Simulation summary

4H-SiC with an a-Hf₀.₇Sm₀.₃O₁.₈₅ overlayer by r²SCAN with hybrid band edges (remark: a learned potential made the glass; this method failed a lab check: barrier for electrons; 4f levels left out) -> CBO (Hf₀.₇Sm₀.₃O₁.₈₅ relative to 4H-SiC) 0.621 eV
InAlAs (62.5% In)/InAs grown on InP(001) by HSE06 + spin-orbit coupling -> CBO (InAs relative to In₀.₆₂₅Al₀.₃₇₅As) -0.524 eV, VBO (In₀.₆₂₅Al₀.₃₇₅As relative to InAs) -0.306 eV, computed energy gap of In₀.₆₂₅Al₀.₃₇₅As 1.149 eV, computed energy gap of InAs 0.319 eV
Im-3m W(110) on R-3m KTbS2(0001) by r²SCAN+rVV10 (remark: this method failed a lab check: work of separation) -> interfacial work of separation 0.37 J/m²
monolayer WS₂ with an a-SiO₀.₈N₀.₈ overlayer by dielectric-dependent PBE0 (remark: a learned potential made the glass; this method failed its lab check) -> computed E_g (insulator) 6.428 eV
ScNiGa2 on SiGe(110) by r²SCAN with HSE06 band edges (remark: this method failed its lab check) -> electron injection barrier 0.33 eV, hole injection barrier 0.70 eV
6H-SiC(0001̄)–TaSn₂ interface by r²SCAN -> interface energy 1.50 J/m²
Ti₃Al(0001)/hexagonal GaN(112̄0) by r²SCAN+rVV10 with HSE06 band edges (remark: this method failed a lab check: a barrier's change between two metals on one substrate) -> electron injection barrier 0.76 eV, hole injection barrier 2.44 eV
BiScO₃/Ba₀.₅Pb₀.₅HfO₃ grown on BiScO₃(001) by a dielectric-dependent hybrid + spin-orbit coupling (remark: this method failed a lab check: barrier for electrons) -> CBO (Ba₀.₅Pb₀.₅HfO₃ relative to BiScO₃) 0.091 eV